formula & symmetry & functional & result \\
\hline
Hg$_3$PaSe$_2$F$_6$ & C2/m & r2SCAN+rVV10 & theoretical min. direct gap 0.31 eV; theoretical E$_g$^SOC 0.23 eV \\
AlLaBaTe₄ & P2₁/m & r2SCAN+rVV10 & mass per unit volume 5.45 g/cm^3 \\
MgTiCoIr & F-43m & r2SCAN & rigidity modulus 77.7 GPa; Young's modulus of elasticity 200 GPa; Poisson ratio (ν) 0.29; mass per unit volume 9.60 g/cm^3; incompressibility K 159 GPa; A^U 0.22 \\
Nb$_2$Co$_2$Zn & P4/mbm & r2SCAN & worst-axis resistivity scaling figure of merit ρ$_0$ × λ 24.3 ×10⁻¹⁶ Ω m² \\
CsCrSn$_2$Br$_8$ & P$\bar{1}$ & HSE06 & theoretical min. direct gap 2.48 eV; theoretical E$_g$^SOC 2.29 eV \\
LaFeSiN & P4/nmm & r2SCAN & Si 3p orbital occupancy per atom 2.6; centroid of the occupied Si 3p PDOS (E$_F$ = 0) -3.62 eV; N 2p orbital occupancy per atom 4.0; centroid of the occupied N 2p PDOS (E$_F$ = 0) -3.72 eV \\
NiAsP & Pmn21 & r2SCAN & stiffness coefficient c$_{44}$ 99.7 GPa; stiffness coefficient c$_{55}$ 64.4 GPa; stiffness coefficient c$_{66}$ 111 GPa \\
Rb$_2$Tl$_4$O$_7$ & P$\bar{3}$1m & r2SCAN & valence-band separation E$_{v1}$ − E$_{v2}$ 0.00 eV \\
K$_3$Mn$_2$Br$_2$F$_5$ & I4/mmm & r2SCAN+U & volume per atom 19.0 A^3/atom \\
CeInGa$_2$I$_6$ & R3 & r2SCAN+U shifted to the HSE06 gap & refractive index at 589 nm (E ⊥ c) 2.24; refractive index n in the crystallographic c direction at λ = 589 nm 2.23 \\
RbTl2VSe4 & I-42m & r2SCAN+rVV10 & ΔE$_f$ -0.84 eV/atom \\
PrPdCd & P$\bar{6}$2m & r2SCAN & Pr-5d N(E$_F$) per eV per Pr atom 1.14; Pd-4d N(E$_F$) per eV per Pd atom 0.15; Cd-4d N(E$_F$) per eV per Cd atom 0.009 \\
FrGa(SO$_4$)$_2$ & P$\bar{3}$ & r2SCAN & E_above_hull 0.0 meV per atom; mass per unit volume 4.37 g/cm^3; energy of formation including the spin-orbit interaction -1.766 eV/atom \\
Ra5SiI5 & C2/m & r2SCAN+rVV10 & DOS at the Fermi level (SOC included) 0.38 per eV per atom \\
Sc$_5$MgIn$_3$ & P6$_3$/mcm & r2SCAN & electric field gradient V$_{zz}$ at Mg -0.51 ×10²¹ V/m²; Mg-site field-gradient asymmetry parameter 0.14; magnitude of C$_Q$(Mg) 2.47 MHz; highest Mg NQR frequency 0.737 MHz; electric field gradient V$_{zz}$ at In -6.33 ×10²¹ V/m²; In-site field-gradient asymmetry parameter 0.51 \\
KLiUBr$_6$ & P$\bar{3}$1c & r2SCAN+U & ΔE$_f$ -1.75 eV/atom \\